{"formula": "SiC", "sg": "P6₃mc, #186", "case": "Si primary knock-on atom (PKA), polytype 4H, PKA site: one of the inequivalent sites, coordination: 4 C, cell: 192 atoms, 0 K, recoil angle: ~3° to [0001̄] and 68° to a bonded neighbor's direction, impact parameter: 0.2 Å to C at 3.1 Å along the recoil axis, recoil energy: 42.8 eV, one trajectory", "xc": "r2SCAN molecular dynamics", "kinetic energy of the struck atom (at 3.28 fs) [eV]": 40.41, "kinetic energy of the struck atom (at 5.27 fs) [eV]": 38.20, "kinetic energy of the struck atom (at 7.32 fs) [eV]": 35.39, "kinetic energy of the struck atom (at 10.88 fs) [eV]": 24.49, "kinetic energy of the struck atom (at 16.62 fs) [eV]": 1.59, "kinetic energy of the struck atom (at 24.49 fs) [eV]": 0.03}
{"formula": "WS2", "case": "recoiling S atom, 2H polytype, bonded to 3 W, 150-atom cell at 0 K, at r2SCAN+rVV10's lattice, kicked along [-1 0.04 0.96 0.42], 4° from pointing at a bonded neighbour, on a line that passes 0.2 Å from the W atom 2.4 Å ahead, one trajectory after a recoil of 17.2 eV", "xc": "r2SCAN molecular dynamics", "kinetic energy of the struck atom (at 4.48 fs) [eV]": 14.72, "kinetic energy of the struck atom (at 5.68 fs) [eV]": 12.77, "kinetic energy of the struck atom (at 8.42 fs) [eV]": 6.06, "kinetic energy of the struck atom (at 11.9 fs) [eV]": 0.07, "kinetic energy of the struck atom (at 17.39 fs) [eV]": 6.88, "kinetic energy of the struck atom (at 26.66 fs) [eV]": 9.43}
{"formula": "SiO₂", "case": "Si primary knock-on atom (PKA), low-quartz structure, supercell of 180 atoms at 0 K, struck atom bound to 4 O and launched with 35.7 eV along [0.27 -1 0.73 -0.64], 49° from the vector to a bonded atom, O at forward distance 3.3 Å and lateral offset 1.2 Å, one simulation", "xc": "r2SCAN molecular dynamics", "kinetic energy of the struck atom (at 414.07 fs) [eV]": 0.13}